- VTeSe (P2/m): HSE06+D3(BJ) (remark: doubtful: the cell and its end members may not have kept one structure) energy of mixing from VTe2 and VSe2 in the P-3m1 structure -18.43 meV/atom
- V2TeSe3 (P-3m1): HSEsol (remark: doubtful: it includes the strain energy of another functional's geometry) energy of mixing from VTe2 and VSe2 in the P-3m1 structure -2.302 meV/atom